Calculated properties

crystal  space group  system  method  remark  surface energy σ [J m-2]
PtNi₂Ti  P4/mmm  (001)-oriented surface, non-spin-polarized  r2SCAN meta-GGA  -  2.57
Ga₅CoK  Cmcm  (010)-oriented surface, non-spin-polarized  r2SCAN+rVV10  -  0.41
Al₂Ba₆Te₃O₁₈  Immm  (001)-oriented surface  r2SCAN meta-GGA  -  0.88
ordered Mg₀.₅Hg₀.₅Te  I4̄2d  (001)-oriented surface  r2SCAN+rVV10  -  0.40
Gd2FeSbO7  Imma  (010) surface  r2SCAN+U  -  1.15
Li₂H₃IO₆  P2₁/m  (110)-oriented surface  r2SCAN+rVV10  -  0.58
Al₉Co₃Sc₂  C2/c  (111)-oriented surface, non-spin-polarized  r2SCAN meta-GGA  -  2.01
PtNiW  Pnma  (210)-oriented surface, non-spin-polarized  r2SCAN meta-GGA  -  2.38
InW₇Ta₆Sb₂  P4/mmm  (001)-oriented surface  r2SCAN meta-GGA  -  0.19
ordered Sr₀.₅Ca₀.₅I₂  P2₁2₁2₁  (100)-oriented surface  r2SCAN+rVV10  -  0.30
Ta₃ScN₄  P3̄m1  (011̄2)-oriented surface  r2SCAN meta-GGA  -  1.81
NbLiSeS  P6₃mc  (101̄2)-oriented surface  r2SCAN+rVV10  may be polar  1.39
CrBa₃N₃  P6₃/m  (101̄1)-oriented surface, non-spin-polarized  r2SCAN meta-GGA  -  0.60
NiPt3Si4  Pmn21  (110) surface, no spin  r2SCAN meta-GGA  -  1.44
Li2ZnSnSe2S2  Pc  (101) surface  r2SCAN meta-GGA  -  0.43
OsB  P6̄m2  (101̄1)-oriented surface  r2SCAN meta-GGA  -  3.43
CrSi₁₁O₂₅  P1  (010)-oriented surface, non-spin-polarized  r2SCAN meta-GGA  -  0.90
Cs₂NiC₄N₄  I4/mcm  (101)-oriented surface, non-spin-polarized  r2SCAN meta-GGA  -  0.15
Mg₁₆Sb₈N₂₃Cl  P1  (101)-oriented surface  r2SCAN meta-GGA  may be polar  1.31
Ba3HfNb4O15  P4bm  (001) surface  r2SCAN meta-GGA  -  0.84
InZn₁₅Cd₁₆PTe₃₁  Cm  (111)-oriented surface  r2SCAN meta-GGA  -  0.28
Ti2Co2GeTe  I-42d  (102) surface, no spin  r2SCAN meta-GGA  -  1.97
In₃Sc₈Ca₃S₁₆  P6₃/mmc  (101̄1)-oriented surface  r2SCAN+rVV10  -  0.78
Zr₂Sc₆N₇  Fm3̄m  (100)-oriented surface  r2SCAN meta-GGA  -  1.44